{"compound": "Lu4CS2", "space_group": "Cmmm", "method": "HSE06", "average DOS within approximately ±0.2 eV of the Fermi level [states/eV per atom]": 0.319}
{"compound": "Ga2CuAg", "space_group": "#139", "method": "HSE06", "average DOS within approximately ±0.2 eV of the Fermi level [states/eV per atom]": 0.270, "Fermi-surface average of v_F [10⁵ m/s]": 12.54}